Simulation summary

the reaction MoOF* → MoF* + O* on Mo(110) precovered with 8.9 C per nm², 1.12 nm² cell by rev-vdW-DF2 (remark: this method missed its lab check on clean surfaces' barriers; the layer has a lower arrangement that the search missed; the surface itself rearranges; the layer rearranges into a higher form than its reference, and a lower one may exist; may include a further rebuilding of the surface) → energy of the transition state less that on the clean surface, both relative to the gas -1.39 eV